First-principles data

[MACE-MPA-0+D3(BJ) (machine-learned potential)] PtS2O8 (space group C2/m): bulk modulus = 21 GPa
[PET-OMat-S (machine-learned potential)] NiFeCo2Zr8 (space group P422): bulk modulus = 112 GPa
[PET-MAD-S 1.6 (machine-learned potential)] PdZr2N (space group P6_3/mmc): bulk modulus = 153 GPa
[GGA-PBEsol] SnCuSb (space group P3m1): bulk modulus = 48 GPa
[GGA-PBEsol] InAgAuPt (space group P4_2/mmc): bulk modulus = 158 GPa
[LDA] NiAgAl4 (space group P4/mmm): bulk modulus = 110 GPa
[GGA-PBEsol] RuNb3 (space group Fm-3m): bulk modulus = 225 GPa
[GGA-PBEsol] AlGa5NP5 (space group Cm): bulk modulus = 91 GPa
[SevenNet-0 (machine-learned potential)] InGa3SbAs3 (space group Pm): bulk modulus = 48 GPa
[GGA-PBEsol] PtLaGe2As (space group I4mm): bulk modulus = 105 GPa
[GGA-PBEsol] Pb6S2TeSe3 (space group Cm): bulk modulus = 54 GPa
[PET-OMat-S (machine-learned potential)] Ir2Si (space group Fm-3m): bulk modulus = 254 GPa